{"formula": "Br as an interstitial at the interface of Si0.5Ge0.5 on Si(110)", "case": "1.19×10¹⁴ per cm²", "xc": "r2SCAN", "remark": "another sort of site lies lower; the alloy is an ordered stand-in", "relative energy of an interstitial in bulk silicon (main interface site as zero) [eV]": 0.20, "energy change on moving the impurity from the main interface site to a substitutional site in the silicon interior [eV]": -0.07, "energy change on moving the impurity from the main interface site to the Ge site in the first atomic layer of Si0.5Ge0.5 [eV]": -0.25, "energy of an interstitial at the interface relative to the main interface site [eV]": 0.00, "energy at the Ge site in the second atomic layer of Si0.5Ge0.5 relative to the main interface site [eV]": -0.20, "relative energy (Ge site in bulk-like Si0.5Ge0.5 vs. main interface site) [eV]": -0.22}